Computed values

reduced-density amorphous InGaZnO4 (ρ = 5.53 g cm⁻³), O atom (bonded to 1 In, 1 Ga and 1 Zn; 2.38 Å from the defect) at an O vacancy (charge 0; the missing O was bonded to 2 In and 2 Ga; nearest metals Ga at 1.7 Å, In at 1.8 Å, In at 2.4 Å, Ga at 2.5 Å and In at 3.3 Å) | LAK on r2SCAN geometries (remark: such values missed their lab check; a learned potential made the glass) | oxygen-17 quadrupolar coupling C_Q: 5.17 MHz